Computed values

When an Sb-for-Si substitution at a Si dangling bond with three N back-bonds near the interface of Si₃N₄ on polar GaN surfaces (1.0 Å from the N-face GaN (0001̄) interface (interface 2) into the amorphous Si₃N₄) is calculated with HISS (remark: one site in one model; one charge is only metastable; the glass itself may hold the carrier; the same calculation in HSE06 missed its lab check), the ε(0/-1) − E_VBM, GaN is 4.72 eV, the ε(0/-2) − E_VBM, GaN is 4.65 eV and the ε(-1/-2) − E_VBM, GaN is 4.58 eV.
When an N vacancy with added 2 F near the interface of SiO2 on the polar faces of GaN (1.3 Å into the GaN from interface 1, the Ga face, (0001), of GaN against SiO2) is calculated with HISS (remark: one site in one model; the same calculation in HSE06 missed its lab check), the ε(+1/-1) − E_VBM, GaN is 3.23 eV.
When V_O + H near the Al₂O₃/GaN(0001) interface (4.8 Å from the Ga-face GaN (0001) interface (interface 1) into the amorphous Al₂O₃) is calculated with HSE (remark: one site in one model; one charge is only metastable; the glass itself may hold the carrier; includes a wider rearrangement of the stack; this method missed its lab check), the ε(+1/-1) − E_VBM, GaN is 3.46 eV.
When a near-interface Ga vacancy, HfO₂ on (0001) GaN (d = 4.2 Å from interface 2 into GaN, (0001̄) N-face of GaN abutting HfO₂, NN: 4 N) is calculated with HSE (remark: one site in one model; a metastable level; this method missed its lab check), the ε(0/-1) − E_VBM, GaN is 1.32 eV, the CTL (0/-1) depth below the GaN CBM is 1.89 eV, the defect level (0/-1) above E_V of a-HfO₂ is 1.96 eV and the CTL (0/-1) depth below the a-HfO₂ CBM is 3.60 eV.
We ran HISS on a V_N–2H complex near the Al₂SiO₅/GaN(0001) interface (d = 1.5 Å into GaN, interface 1: Ga-polar GaN(0001)/Al₂SiO₅) (remark: one site in one model; a metastable level in HSE06; includes a wider rearrangement of the stack; its depth differs with its charge; the same calculation in HSE06 missed its lab check) and found that its ε(+2/+1) − E_VBM, GaN is 1.46 eV.
We ran TASK on a Ga vacancy near the interface of pseudomorphic Al0.5Ga0.5N on GaN(0001) (1.6 Å into the Al0.5Ga0.5N from interface 1, the Ga face, (0001), of GaN against Al0.5Ga0.5N, at a site bonded to 4 N) (remark: one site in one model; the same calculation in HSE06 missed its lab check) and found that its ε(0/-1) − E_VBM, GaN is 0.83 eV, its ε(-1/-2) − E_VBM, GaN is 1.25 eV and its ε(-2/-3) − E_VBM, GaN is 1.66 eV.
We ran HISS on the nitrogen vacancy with added hydrogen near the interface of pseudomorphic Al₀.₂₅Ga₀.₇₅N on GaN(0001) (1.0 Å into the Al0.25Ga0.75N from interface 1, the Ga face, (0001), of GaN against Al0.25Ga0.75N) (remark: one site in one model; one charge is only metastable; the passivant doesn't stay bonded at the defect; its depth differs with its charge; the same calculation in HSE06 missed its lab check) and found that its ε(+3/+2) − E_VBM, GaN is -0.74 eV.